Compound; Space group; System; Functional; Remark; Work function φ [eV]
(110)-oriented Pt5 Sc1 Zn4 surface; P4/mmm, tetragonal; 6.1 Å film; r2SCAN meta-GGA; -; 4.49
Ta2MoCo9; P-3m1; (0001) surface, 12.4 Å film; HSE06 hybrid DFT; -; 5.04
(100)-oriented Ag1 Al1 Zr2 surface; I4/mmm, tetragonal; 8.6 Å film; mBEEF; -; 3.81
(100)-oriented Ca1 Co1 Ni1 Si2 surface; I-4m2, tetragonal; 7.7 Å film; r2SCAN meta-GGA; doubtful: the cells may differ in a second way, such as a distortion that only some of them made, so their differences needn't come from the stated change; 4.19
La6RhSn2; P-62m; (10-10) surface, 7.3 Å film; HSE06 hybrid DFT; -; 2.51
CaMg2Cu2; I4/mmm; (100) surface, 6.2 Å film; DFT (PBEsol); -; 3.51
(110)-oriented Co1 Fe2 Mn1 Pt2 surface; P4mm, tetragonal; 5.6 Å film; DFT (PBEsol); -; 4.97
In8 Se1; -; (100)-oriented film, about 11 Å thick, with Ga for the outermost In; DFT (PBEsol); -; 4.04
(101)-oriented Ag4 Cu1 Zn5 surface; P4/mmm, tetragonal; 11.5 Å film; vdW-DF-C09; -; 3.92
(100)-oriented Ge2 Hf2 Pd1 surface; P4/mbm, tetragonal; 13.1 Å film; DFT (PBEsol); -; 3.67
TiZrTaSe6; R3; sheet, 1 layer; HSE06+D3(BJ); -; 5.05
(11-20)-oriented C2 Ga1 Se1 Ti4 surface; P-6m2, hexagonal; 4.7 Å film; HSE06 hybrid DFT; -; 3.85
(101)-oriented Co2 Cs1 S2 surface; I4/mmm, tetragonal; 7.1 Å film; DFT (PBEsol); -; 3.38
(010)-oriented In5 Pd6 Zn1 surface; C2/m, monoclinic; 20.5 Å film; DFT-LDA; -; 4.63
(10-11)-oriented Co1 Ni1 surface; R-3m, rhombohedral; 8.5 Å film; r2SCAN+rVV10; -; 4.75
(100)-oriented Ag2 Cu4 Ni1 surface; I4mm, tetragonal; 5.5 Å film; r2SCAN meta-GGA; doubtful: the cells may differ in a second way, such as a distortion that only some of them made, so their differences needn't come from the stated change; 4.39